Computed values

| formula | space group | theory | bulk modulus [GPa] |
|---|---|---|---|
| Nb2Hf2CN3 | Pmmm | PBEsol | 294 |